Computed values

| crystal | system | functional | remark | result |
|---|---|---|---|---|
| Sb substituting for Ta in amorphous TaC | mean over sites | RPBE on r2SCAN geometries | not checked against measurements; a learned potential made the glass; sites were chosen for an easy hop of the host's atom | binding energy of the solute–V_Ta pair at neighbouring sites (positive = bound) 0.69 eV |
| Sn substituting for Ta in amorphous Ta50Si20N30 | mean over sites | RPBE on r2SCAN geometries | not checked against measurements; a learned potential made the glass; sites were chosen for an easy hop of the host's atom | binding energy of the solute–V_Ta pair at neighbouring sites (positive = bound) 0.61 eV |
| Zn on Ta's site in amorphous Ta4N | mean over sites | r2SCAN | not checked against measurements; a learned potential made the glass; sites were chosen for an easy hop of the host's atom | binding energy of the solute–V_Ta pair at neighbouring sites (positive = bound) 0.05 eV; energy barrier for hopping into an adjacent Ta vacancy 0.42 eV; relative activation energy for vacancy hopping vs Ta (barrier difference less binding) -0.46 eV |